First-principles data

Calculations on LaPO4 (I41/amd) with r²SCAN yield a La 5d orbital occupancy per atom of 1.1, a band center ε_5d − E_VBM of occupied La states of -3.09 eV, a La 4f orbital occupancy per atom of 0.2, a band center ε_4f − E_VBM of occupied La states of -1.92 eV, a P 3p orbital occupancy per atom of 1.0 and a band center ε_3p − E_VBM of occupied P states of -4.76 eV.

Calculations on Ra2LuIrO6 (Fm-3m) with r²SCAN yield a Lu 5d orbital occupancy per atom of 1.4, an occupied Lu 5d band center relative to the Fermi level of -4.24 eV, a Lu 4f orbital occupancy per atom of 14, an occupied Lu 4f band center relative to the Fermi level of -3.37 eV, an Ir 5d orbital occupancy per atom of 6.4 and an occupied Ir 5d band center relative to the Fermi level of -4.54 eV.

Calculations on orthorhombic LaSc4Se6 (No. 63) with r²SCAN yield a La 5d orbital occupancy per atom of 1.8, a La 4f orbital occupancy per atom of 0.2, an occupied La 4f band center relative to the Fermi level of -2.83 eV, a Sc 3d orbital occupancy per atom of 1.9, an occupied Sc 3d band center relative to the Fermi level of -3.37 eV and a Se 4p orbital occupancy per atom of 4.7.

Calculations on triclinic C4H12Cl3N4O2Rh (No. 2) with r2SCAN+rVV10 yield a Rh 4d orbital occupancy per atom of 7.5, a band center ε_4d − E_VBM of occupied Rh states of -2.19 eV, a C 2p orbital occupancy per atom of 2.5, a band center ε_2p − E_VBM of occupied C states of -5.48 eV, an O 2p orbital occupancy per atom of 4.2 and a band center ε_2p − E_VBM of occupied O states of -5.80 eV.

Calculations on tetragonal MgCd2ZnTe4 (No. 82) with r2SCAN+rVV10 yield a Te 5p orbital occupancy per atom of 5.1 and a band center ε_5p − E_VBM of occupied Te states of -1.92 eV.

Calculations on hexagonal HfZrCS (No. 186) with r²SCAN yield a Hf 5d orbital occupancy per atom of 2.9, a Zr 4d orbital occupancy per atom of 3.0, an occupied Zr 4d band center relative to the Fermi level of -3.69 eV, a C 2p orbital occupancy per atom of 3.3, an occupied C 2p band center relative to the Fermi level of -3.84 eV and a S 3p orbital occupancy per atom of 4.6.

Calculations on tetragonal Au5Zn4Sn (No. 123) with r²SCAN yield a Sn 5p orbital occupancy per atom of 2.7 and an occupied Sn 5p band center relative to the Fermi level of -4.09 eV.

With r²SCAN, we obtain for monoclinic Na2MgZn2Se4 (No. 12) a Zn 3d orbital occupancy per atom of 10, a band center ε_3d − E_VBM of occupied Zn states of -6.78 eV, a Se 4p orbital occupancy per atom of 5.3 and a band center ε_4p − E_VBM of occupied Se states of -2.22 eV.